Compound	Symmetry	Method	Remark	Formation energy from the elements [eV/atom]
W2TiMoTe8	P3m1	HSE	doubtful: it includes the strain energy of another functional's geometry	-0.31
Au2Ni	Cmcm	MACE-MPA-0 (machine-learned potential)	-	0.10
HfZr2S2Se4	P3m1	LAK	doubtful: it includes the strain energy of another functional's geometry	-1.59
TaNbCo2Al4	P-4m2	r²SCAN	-	-0.18
AuRhV	I4mm	revTPSS	doubtful: it includes the strain energy of another functional's geometry	-0.16
ordered Mg0.25Hg0.25Zn0.5Te0.25Se0.75	Cc	r²SCAN	-	-0.76
SmKTe2	R-3m	GGA-PBEsol	-	-1.28
AlTlAgLiS4	I-4	r²SCAN	-	-0.86
In2MnBa2O6	R-3m	OFR2	doubtful: it includes the strain energy of another functional's geometry	-1.85
CoCu2Ca2O2S2	I4/mmm	r²SCAN	doubtful: it includes the strain energy of another functional's geometry	-1.54
SnGa2NiAg2La3	Cm	HSE	doubtful: it includes the strain energy of another functional's geometry	-0.54
Ag2PtY3	P4/mmm	r2SCAN+rVV10	doubtful: it includes the strain energy of another functional's geometry	-0.67
WZnN2	P6_3/mmc	MACE-MPA-0 (machine-learned potential)	doubtful: it relaxed to a cell whose proportions differ from the given one's by over 8%	-0.15
Ag6Co	R-3m	vdW-DF-C09	doubtful: it includes the strain energy of another functional's geometry	0.25
ordered YLiSe0.75S0.25Te	Pm	r2SCAN+SOC	doubtful: it includes the strain energy of another functional's geometry	-1.70
MoNbN2	P-6m2	r²SCAN	-	-0.84